Calculated properties

## RbMnVCl₆(11-20) slab [P312], slab thickness = 12.6 Å
HSE06 hybrid DFT results
ionization energy: 7.54 eV